At the DFT (LDA) level, tetragonal KLiS (space group P4/nmm) shows a mean electron effective mass of 0.34 electron masses.

At the MS0 level, tetragonal Sc4Co (space group I4/m) (biaxial ε∥ = +0.5%, (100) plane) shows a density of states within about 0.2 eV of the Fermi level of 1.101 states/eV per atom.

According to DFT-r2SCAN, monoclinic In2Al2N3As (space group Pm) has a lattice constant a of 5.904 Å, a lattice constant b of 3.368 Å, a lattice constant c of 6.173 Å, a density of 5.426 g/cm³, a mean distance to the nearest neighbour of 2.052 Å and a β of the conventional cell of 92.95 °.

According to DFT-HSE06, orthorhombic Ti3Mo5 (space group Amm2) has a density of states within about 0.2 eV of the Fermi level of 0.882 states/eV per atom.